Calculations on Pt₃NiGeSi₃ in Pm, #6 with PET-OMat-S (machine-learned potential) yield a volume of 15 Å³ per atom.

Calculations on Pt2Co3Ni3 in P4mm (on the lattice of Fe2Co3Ni3) with DFT-PBEsol yield a N(E) within ~0.2 eV of EF of 1.149 states/eV per atom, a spin polarization around the Fermi energy of -38.38 % and a highest spin magnetic moment among all atomic sites of 1.581 μ_B.

With PET-MAD-S 1.6 (machine-learned potential), we obtain for LaAlPb in I4₁md, #109 a heat of formation of -0.5 eV per atom.

Calculations on AgInHf2O6 in P4/mmm with DFT-PBE yield a volume of 14 Å³ per atom.